{"formula": "Ag8Bi7MoF32", "sg": "No. 12", "xc": "r²SCAN, from the elastic constants", "polycrystalline longitudinal sound velocity [km s⁻¹]": 3.85, "transverse elastic wave velocity vt of the polycrystalline material [km s⁻¹]": 1.86, "θD from the elastic constants Cij [K]": 249}